Simulation summary

Calculations on Pd5AuInSb (space group Amm2) with DFT-LDA yield a volume of 15.8 Å³ per atom.
With GGA-PBEsol, we obtain for a Zn_Pd center (site 2 of 4) in Pd₉Mn₂Y (space group P4/mmm) (1 in 18) (remark: not the ground state) a lattice constant a of 3.918 Å, a lattice constant c of 11.77 Å, a mean distance from the doped site to its 12 nearest neighbours of 2.731 Å and a change in volume per atom of -0.381 %.
Calculations on the (100) surface of Zr8N3O2 (space group C2/m) (15.6 Å film) with WC yield a work function of 3.72 eV.
Calculations on a Sb_Se center in NiAg₂Ba₂O₂Se₂ (space group I4/mmm) (1 in 8) with r2SCAN+rVV10 (remark: doubtful: it includes the strain energy of another functional's geometry) yield a substitution energy of 1.96 eV.
Calculations on a neutral Ti vacancy (site 2 of 3) in Ti5Te (space group Cmmm) (36-atom cell, Ti-rich) with r2SCAN+rVV10 yield a formation energy of 1.99 eV.
With rVV10, we obtain for ZrPt2Se4Te2 (space group Cm) a formation energy of -0.58 eV per atom.
With HSE, we obtain for a neutral v_Se center (4-fold site) in Bi₂Se₃ (bismuth(III) selenide) (space group P1̄) (30-atom cell, Bi-rich) (remark: doubtful: it includes the strain energy of another functional's geometry) a formation energy of 1.11 eV.
With WC, we obtain for a (112̄0)-oriented Au₆SrGe surface (space group R3̄m) (10.3 Å film) a density of states within about 0.2 eV of the Fermi level of 0.278 states/eV per atom.
Calculations on MnMg₂Se₃ (space group Imm2) with PET-OMat-S+D3(BJ) (machine-learned potential) (remark: not the ground state) yield a bulk modulus of 51 GPa.
Calculations on Ta substituting for Zr (8-fold site) in Zr4MnRh3 (space group P4/mmm) (1 in 16) with BEEF-vdW yield a density of states within about 0.4 eV of the Fermi level of 0.834 states/eV per atom.
With GGA-PBEsol, we obtain for a (112̄0)-oriented AlV₄C₂P surface (space group P6̄m2) (5.9 Å film) a surface energy of 3.02 J/m².
Calculations on the (100) surface of Pb4SnS5 (space group I4/m) (13.9 Å film) with r²SCAN yield an electron affinity of 3.88 eV.